1. RuH2(PF3)* → RuH2* + PF3* on Ru(0001): RPBE//rev-vdW-DF2 (remark: this method puts whole depositions too far uphill) reaction energy for separately adsorbed reactants and products -0.23 eV